formula & case & method & remark & result \\
\hline
gaseous Co(PF3)2⁻ & anion of: bis(trifluorophosphine)cobalt & ωB97M-V//ωB97X-D3(BJ) & a ground state's spin is unsure; spin-contaminated & spin multiplicity of the ground state 1 \\
bare TiN(100) & surface Ti atom (bonded to 5 N, and to O of the adsorbate; 0.1 Å below the adsorbate-free surface's top heavy atom; one of 2 alike) beside intact adsorbed CF3COOH, coverage 0.86 per nm² & PBEsol ΔSCF on r2SCAN+rVV10 geometries & its lab check passed, but had no case like this; its calibration, in a metal, may not carry over; at best metastable, as a reacted form is lower & Ti 2p3/2 binding energy (referenced to the Fermi level, calibrated to one measured line) 454.80 eV \\